Computed values

1. BaCaAl₄ (P3̄m1): r²SCAN reflectance (450 nm) 60 %, reflectance (550 nm) 55 %, reflectance (633 nm) 60 %, reflectance (650 nm) 61 %